{"formula": "surface step CH₃CH₂OH* + Cl* → CH₃CH₂O* + HCl* on the (111) face of nickel", "xc": "optB88-vdW//rev-vdW-DF2", "remark": "not checked against measurements", "reaction energy E_rxn, non-interacting separate adsorbates [eV]": 1.02}
{"formula": "F atom transfer from adsorbed PF₂ to the Si-terminated CoSi₂(111) surface, leaving PF*", "xc": "RPBE//rev-vdW-DF2", "remark": "not checked against measurements", "reaction energy E_rxn, non-interacting separate adsorbates [eV]": -0.66}